Calculated properties

formula, case, method, remark, result
"methylated amorphous SiO2 (a model of SiOCH), with 2.8 Si-CH3 and 1.4 OH per nm², carrying the product of O-H* + Mo(NtBu)2(NMe2)2 → O-Mo(NtBu)2(NMe2)* + HNMe2", "reaction Mo(NtBu)2(NMe2)* + H2 → MoH(NtBu)(NHtBu)(NMe2)*, 1.45 nm² cell, gas at 10 Pa", transition-state theory on r²SCAN+rVV10, not checked against measurements; one patch of a glass that a learned potential made; the reference surface relaxed to a lower form; the slab may have a lower form; with estimated vibrations, log10 of the prefactor of the reaction from the adsorbed state in s⁻¹ (250 °C) 10.5; log10 of the rate constant of the reaction from the adsorbed state in s⁻¹ (250 °C) -3.3
bare W(110) surface, "reaction Zr(NMe2)4 → Zr(NMe2)3* + NMe2* (Zr(NMe2)4 = tetrakis(dimethylamido)zirconium) at a full inhibitor layer of bis(dimethylamino)dimethylsilane (bound by SiMe2(NMe2)2 → SiC4H12N* + C2H6N*; 1.3 per nm²), 1.48 nm² cell, gas at 10 Pa", transition-state theory on r²SCAN+rVV10, "not checked against measurements; the inhibitors move aside, over an unknown barrier; with estimated vibrations", log10 of the prefactor of the reaction from the adsorbed state in s⁻¹ (250 °C) 8.4; log10 of the rate constant of the reaction from the adsorbed state in s⁻¹ (250 °C) -7.9
bare Ru(0001) surface, "reaction [C5H14NSi]* + Ru(dmpd)2 → dmpd* + [C5H14NSi]Ru(dmpd)* (Ru(dmpd)2 = bis(2,4-dimethylpentadienyl)ruthenium) at a full inhibitor layer of (dimethylamino)trimethylsilane (bound by SiMe3(NMe2) → SiC5H14N* + ½ H2; 1.9 per nm²), 1.57 nm² cell, gas at 10 Pa", transition-state theory on r²SCAN+rVV10, "not checked against measurements; from a constrained structure, not a true saddle; with estimated vibrations", log10 of the prefactor of the reaction from the adsorbed state in s⁻¹ (250 °C) 12.3; log10 of the rate constant of the reaction from the adsorbed state in s⁻¹ (250 °C) -18.6
"amorphous Si3N4, surface groups: 4.3 NH2/nm² + 4.3 NH/nm²", "reaction [C2H3O2]* + MoO2Cl2 → Cl* + [C2H3O2]MoO2Cl at a full inhibitor layer of acetic acid (bound by AcOH + NH2* → C2H3O2* + NH3; 4.3 per nm²), 1.16 nm² cell, gas at 10 Pa", transition-state theory on r²SCAN+rVV10, "not checked against measurements; from a constrained structure, not a true saddle; its edge-sharing tetrahedra may be unusually reactive; one patch of a glass that a learned potential made; the slab has a lower form; with estimated vibrations", log10 of the prefactor of the reaction from the adsorbed state in s⁻¹ (400 °C) 13.2; log10 of the rate constant of the reaction from the adsorbed state in s⁻¹ (400 °C) -1.4